First-principles data

Formula	Space group	Functional	Remark	Total-energy difference E − E_P31c [meV/atom]
willemite-II trisilicon tetranitride	-	DFT (PBEsol)	doubtful: it includes the strain energy of another functional's geometry	83.89
γ-trigermanium tetranitride	#227	DFT (r2SCAN)	doubtful	99.66